A neutral barium vacancy defect in Ba$_2$BiInS$_5$ [#36] (site 4a at 0 0.11 0, Ba-rich) was studied in r²SCAN+rVV10, where its formation energy equals 7.29 eV.